AsBiP<sub>2</sub>Sb<sub>2</sub>Sc<sub>6</sub> (space group C2/m)
functional: r2SCAN
As–neighbour distance averaged over the 6 closest atoms: 2.738 angstrom
P–neighbour distance averaged over the 6 closest atoms: 2.706 angstrom

Mn8P2Sb5As (space group Cm)
functional: PBEsol
As–neighbour distance averaged over the 6 closest atoms: 2.565 angstrom
Sb–neighbour distance averaged over the 6 closest atoms: 2.598 angstrom

AsPTe<sub>3</sub> (space group C2/m)
functional: rVV10
As–neighbour distance averaged over the 6 closest atoms: 2.948 angstrom
P–neighbour distance averaged over the 6 closest atoms: 2.900 angstrom

AsO<sub>8</sub>SbSc<sub>2</sub> (space group P-1)
functional: r2SCAN
As–neighbour distance averaged over the 6 closest atoms: 1.854 angstrom

ordered RbNa<sub>2</sub>As<sub>0.5</sub>P<sub>0.5</sub> (space group Pmm2)
functional: PBEsol
As–neighbour distance averaged over the 6 closest atoms: 3.008 angstrom

AsPSTe<sub>2</sub> (space group C2/m)
functional: rVV10
As–neighbour distance averaged over the 6 closest atoms: 2.789 angstrom
P–neighbour distance averaged over the 6 closest atoms: 2.754 angstrom